Simulation summary

Compound  Space group  System  Method  Remark  Result
amorphous SiO2 slab bearing 4.1 OH per square nanometer of surface  -  band of the Si-O stretch of OH bonded to Si (mixed with the bend of OH bonded to Si; motion of the slab's own bonds; the higher in wavenumber of 2 such; 2 modes per cell) at the reacting site before the step O-H* + (O)2MoCl3* → (O)3MoCl2* + HCl (earlier: MoCl5 binds at O-H and loses Cl as HCl, then the grafted group loses Cl as HCl to another O-H), 1.5 nm² surface cell  PBEsol  one small patch, and a learned potential made the glass  average length of the stretching bonds 1.637 Å
zinc-blende GaAs  F-43m  Be on Ga's site next to a vacancy of As, charge 0, atom: As with 1 Be at 2.21 Å and 3 Ga at 2.45 to 2.46 Å, 2.2 Å from the defect  HSE06 ΔSCF on r2SCAN geometries  such values missed their lab check; one k-point can split like atoms by about 0.3 eV  As 3d XPS chemical shift relative to the defect-free host -0.17 eV
amorphous In-Ga mixed oxide with a molar In-to-Ga ratio of 1:2  -  In atom (neighbours O at 2.09, 2.11, 2.16, 2.20, 2.22 and 2.26 Å; nearest metal Ga at 3.07 Å), pristine structure from quench run 6  LAK ΔSCF on r2SCAN geometries  not checked against measurements; a learned potential made the glass  In 3d core-level shift (CLS) from the mean In binding energy in the pristine film -0.03 eV
the reaction C2H5* + O* → CH3CH* + OH* on Rh(100)  -  -  rev-vdW-DF2  not checked against measurements  reaction energy with each species adsorbed separately -0.35 eV